| compound | symmetry | system | theory | remark | result |
|---|---|---|---|---|---|
| β-Si3N4 | P63/m | Hf on Si's site next to Si on N's site, in its lowest form at each charge | r2SCAN | the pair may not be bound; not checked against measurements | relaxation volume (charge -1, Fermi level at the valence band top) 14.5 Å³; relaxation volume (charge -1, Fermi level at the conduction band bottom) 12.2 Å³; slope of the formation energy with tensile biaxial strain in the (001) plane (charge -1, Fermi level at the valence band top) -361 meV/%; slope of the formation energy with tensile strain under uniaxial stress along [100] (charge -1, Fermi level at the valence band top, minimum over orientations) -190 meV/%; slope of the formation energy with tensile strain under uniaxial stress along [100] (charge -1, Fermi level at the valence band top, maximum over orientations) 27 meV/% |
| sinoite (disilicon dinitride oxide) | - | Al_Si-Al_Si, most favourable atomic arrangement for each defect charge | HSE06 | not checked against measurements | relaxation volume (charge +1, Fermi level at the valence band top) 11.2 Å³; relaxation volume (charge +1, Fermi level at the conduction band bottom) 20.5 Å³ |
| gallium arsenide | - | Mg_Ga-H_i, most favourable atomic arrangement for each defect charge | r2SCAN | the pair may not be bound | relaxation volume (charge -2, Fermi level at the valence band top) 10.2 Å³; relaxation volume (charge -2, Fermi level at the conduction band bottom) -25.3 Å³; slope of the formation energy with tensile biaxial strain in the (001) plane (charge -2, Fermi level at the valence band top, minimum over orientations) -59 meV/%; slope of the formation energy with tensile biaxial strain in the (001) plane (charge -2, Fermi level at the valence band top, maximum over orientations) -40 meV/%; slope of the formation energy with tensile strain under uniaxial stress along [110] (charge -2, Fermi level at the valence band top, minimum over orientations) -39 meV/%; slope of the formation energy with tensile strain under uniaxial stress along [110] (charge -2, Fermi level at the valence band top, maximum over orientations) -1 meV/% |
| A-type lanthana | - | Si_La-Sr_La, most favourable atomic arrangement for each defect charge | HSE06 | not checked against measurements | relaxation volume (charge 0) -1.6 Å³; slope of the formation energy with tensile biaxial strain in the (001) plane (charge 0) 234 meV/%; slope of the formation energy with tensile strain under uniaxial stress along [100] (charge 0, minimum over orientations) 31 meV/%; slope of the formation energy with tensile strain under uniaxial stress along [100] (charge 0, maximum over orientations) 44 meV/% |
| silicon | - | Bi_Si-N_i, most favourable atomic arrangement for each defect charge | HSE06 | - | relaxation volume (charge 0) 22.9 Å³; slope of the formation energy with tensile biaxial strain in the (001) plane (charge 0, minimum over orientations) -204 meV/%; slope of the formation energy with tensile biaxial strain in the (001) plane (charge 0, maximum over orientations) -120 meV/%; slope of the formation energy with tensile strain under uniaxial stress along [110] (charge 0, minimum over orientations) -140 meV/%; slope of the formation energy with tensile strain under uniaxial stress along [110] (charge 0, maximum over orientations) -26 meV/% |
| hexagonal germania | - | Al_i center, in the most stable geometry along its diffusion pathway | HSE06 | a rival form or path lies close; not checked against measurements | relaxation volume (charge +3, Fermi level at the valence band top) -3.3 Å³; relaxation volume (charge +3, Fermi level at the conduction band bottom) 23.6 Å³ |
| cubic boron arsenide | F-43m | C_i center, in the most stable geometry along its diffusion pathway | r2SCAN | not checked against measurements | relaxation volume (charge 0) 12.9 Å³ |
| corundum (aluminum oxide) | - | C_O-Si_Al, most favourable atomic arrangement for each defect charge | DD-r2SCAN | not checked against measurements | relaxation volume (charge -1, Fermi level at the valence band top) 4.8 Å³; relaxation volume (charge -1, Fermi level at the conduction band bottom) -3.3 Å³; slope of the formation energy with tensile biaxial strain in the (001) plane (charge -1, Fermi level at the valence band top) -228 meV/%; slope of the formation energy with tensile strain under uniaxial stress along [100] (charge -1, Fermi level at the valence band top, minimum over orientations) -94 meV/%; slope of the formation energy with tensile strain under uniaxial stress along [100] (charge -1, Fermi level at the valence band top, maximum over orientations) -61 meV/% |
| copper(I) oxide | Pn-3m | Cl_O-Cl_O, most favourable atomic arrangement for each defect charge | DD-r2SCAN | not checked against measurements | relaxation volume (charge +1, Fermi level at the valence band top) 11.0 Å³; relaxation volume (charge +1, Fermi level at the conduction band bottom) 14.3 Å³ |
| monoclinic zirconium dioxide | - | Nb_Zr-V_O, most favourable atomic arrangement for each defect charge | r2SCAN | not checked against measurements | relaxation volume (charge 0) -3.5 Å³ |
| gallium nitride | - | Li_Ga-Zn_Ga, most favourable atomic arrangement for each defect charge | DD-r2SCAN | the pair may not be bound; not checked against measurements | relaxation volume (charge -2, Fermi level at the valence band top) 4.3 Å³; relaxation volume (charge -2, Fermi level at the conduction band bottom) -7.8 Å³; slope of the formation energy with tensile biaxial strain in the (001) plane (charge -2, Fermi level at the valence band top) -41 meV/%; slope of the formation energy with tensile strain under uniaxial stress along [100] (charge -2, Fermi level at the valence band top, minimum over orientations) -24 meV/%; slope of the formation energy with tensile strain under uniaxial stress along [100] (charge -2, Fermi level at the valence band top, maximum over orientations) -8 meV/% |
| cubic yttria | Ia-3 | Ag_i center, in the most stable geometry along its diffusion pathway | r2SCAN | a rival form or path lies close; not checked against measurements | relaxation volume (charge +1, Fermi level at the valence band top) 12.0 Å³; relaxation volume (charge +1, Fermi level at the conduction band bottom) 16.4 Å³ |